Simulation summary

1. trigonal NaCaLaF6 (space group P3), neutral missing fluorine atom (next to 1 Ca, 8 F, 2 La and 1 Na), 27-atom supercell, referenced to the pure elements: r²SCAN+rVV10 defect formation enthalpy ΔH_f 6.92 eV
2. orthorhombic SrAg2GaSn (space group Imm2), neutral gallium self-interstitial, 25-atom supercell, referenced to the pure elements: rev-vdW-DF2 (remark: doubtful: it includes the strain energy of another functional's geometry) defect formation enthalpy ΔH_f 1.29 eV
3. tetragonal CaHf4Zn5(101) surface (space group P4/mmm), 13.0 Å thick film: r2SCAN E_surf 1.81 J/m2
4. tetragonal Ca5Pd4Ag(110) surface (space group P4/mmm), 9.9 Å thick film: r²SCAN+SOC DOS within ~0.2 eV of E_F 0.335 states/eV per atom
5. ZrTa4C5 (space group I4/mmm): HSE06 (remark: doubtful: it includes the strain energy of another functional's geometry) E_form -0.80 eV per atom
6. monoclinic Fe4Pt2Pd3(100) surface (space group C2/m), 16.0 Å thick film: r2SCAN mean nearest-neighbour distance 2.601 Å, slab thickness d between the centres of the outermost atoms 14.89 Å, smallest interatomic separation 2.518 Å
7. Co4N (space group Pm-3m), Fe substituting for Co (12-fold site), 1 in 32: OFR2 DOS within ~0.4 eV of E_F 0.992 states/eV per atom, spin polarization ratio near the Fermi energy -71.42 %, M_tot per cell 51.75 μB, largest local spin magnetic moment μ_spin 3.099 μB
8. SrCaAg2As2 (space group P-3m1), neutral As-on-Ag antisite, 24-atom cell, from the pure elements: r2SCAN defect formation enthalpy ΔH_f 0.93 eV